Simulation summary

Task: estimate the GGA-PBEsol result for a substitutional Ta impurity at the Ga site in ZnInGaO4 (R3m, #160) (ordered approximant, net defect charge +2 e) (remark: its small supercell probably lowers the symmetry).
Answer: on-site IFC of Ta (softest axis) 30.2 eV/Å², on-site IFC of Ta (intermediate axis) 44.2 eV/Å² and maximum principal value of the onsite force-constant tensor Φ_ii of the tantalum atom 44.3 eV/Å²

Q: What does r²SCAN give for a substitutional Ta impurity at the In site in zinc-blende InP (charge state 0, 2 unpaired spins)?
A: The Ta self-force constant (same in all directions) is 15.6 eV/Å².

Task: estimate the r²SCAN result for a substitutional Ta impurity at the Hf site in monoclinic HfO2 (P2_1/c, #14) (net charge +1 e).
Answer: on-site IFC of Ta (softest axis) 30.0 eV/Å², on-site IFC of Ta (intermediate axis) 30.4 eV/Å² and maximum principal value of the onsite force-constant tensor Φ_ii of the tantalum atom 31.6 eV/Å²

Q: What does HSE give for substitutional Ta in diamond cubic Si (Fd-3m, #227) (uncharged, spin magnetic moment 1 μ_B) (remark: rough, as its electronic state depends on the k-points)?
A: The on-site IFC of Ta (softest axis) is 14.5 eV/Å², the on-site IFC of Ta (intermediate axis) is 14.7 eV/Å² and the maximum principal value of the onsite force-constant tensor Φ_ii of the tantalum atom is 15.1 eV/Å².

Q: What does GGA-PBEsol give for Ta on Zn's site in wurtzite ZnO (P63mc) (charge +3)?
A: The on-site IFC of Ta (softest axis) is 39.2 eV/Å², the on-site IFC of Ta (intermediate axis) is 45.4 eV/Å² and the maximum principal value of the onsite force-constant tensor Φ_ii of the tantalum atom is 45.4 eV/Å².

Task: estimate the HSE result for a substitutional Ta impurity at the Ga site in zinc-blende GaP (F-43m, #216) (charge state 0, 2 unpaired spins) (remark: from a small supercell, whose images affect the defect strongly).
Answer: Ta self-force constant (same in all directions) 17.5 eV/Å²